An O atom (bonded to 1 In and 2 Ga; 2.77 Å from the defect) at an O vacancy holding one H (charge -1; as H on metal; the missing O was bonded to 1 In, 1 Ga and 2 Zn; nearest metals Zn at 1.8 Å, In at 2.0 Å, Ga at 2.2 Å, Zn at 2.3 Å and In at 3.4 Å) in non-crystalline InGaZnO4 formed by cooling at 270 kelvin per picosecond was studied in DFT-r2SCAN (remark: not checked against measurements; a learned potential made the glass; it may ionize in a larger cell; metals trap two of the electrons, and in HSE06 such forms are almost never as stable as charge +1; includes a lasting rearrangement of the glass; without the cell's charged background, about 0.2 eV higher per unit of positive charge; with the core hole its sign may differ), where its O 1s BE shift (initial state only) vs. mean O BE of the defect-free film equals -0.24 eV and its initial-state oxygen 1s core-electron binding energy minus that of the same atom without the defect equals -0.65 eV.